DFT results

Q: What does r2SCAN meta-GGA give for the 193Ir Mössbauer spectrum of ZrTi4Ir5 in No. 123?
A: The mean isomer shift against Ir metal is 1.26 mm/s.

Task: estimate the r2SCAN meta-GGA result for Sc2MgZr3 in Cmcm.
Answer: magnetic moment 0.25 μB/atom

Task: estimate the r2SCAN meta-GGA result for SrMgAg2Al in No. 119.
Answer: states at the Fermi level per eV per atom of its element (Sr 4d) 0.77, states at the Fermi level per eV per atom of its element (Ag 4d) 0.057 and states at the Fermi level per eV per atom of its element (Al 3p) 0.92

Q: What does r²SCAN+U give for Mg2Nb2VO8 in No. 15?
A: The elastic constant (C11) is 223 GPa, the elastic constant (C12) is 109 GPa, the elastic constant (C13) is 101 GPa, the elastic constant (C22) is 254 GPa, the elastic constant (C23) is 107 GPa and the elastic constant (C33) is 274 GPa.

Q: What does r2SCAN meta-GGA give for Fe6IrGe in No. 166?
A: The mean Bader charge (Fe) is 0.27 e, the mean Bader charge (Ir) is -1.22 e and the mean Bader charge (Ge) is -0.41 e.

Task: estimate the r2SCAN meta-GGA result for LaAm5N6 in No. 12.
Answer: electrons per atom (filled shells, La 5d) 1.4, band centre from the Fermi level (filled shells, La 5d) -2.47 eV, electrons per atom (filled shells, La 4f) 0.2, band centre from the Fermi level (filled shells, La 4f) -2.13 eV, electrons per atom (filled shells, Am 6d) 1.4 and band centre from the Fermi level (filled shells, Am 6d) -2.54 eV

Task: estimate the HSE06 hybrid DFT result for C16H19NO3 in P-1.
Answer: calculated least direct gap 4.86 eV and calculated band gap with spin-orbit coupling 4.81 eV

Task: estimate the r²SCAN+rVV10 result for Cs2PbNb6Cl18 in No. 148.
Answer: elastic constant (C11) 44.3 GPa, elastic constant (C12) 15.4 GPa, elastic constant (C13) 18.5 GPa, elastic constant (C33) 48.9 GPa, elastic constant (C44) 16.1 GPa and elastic constant (C14) -1.7 GPa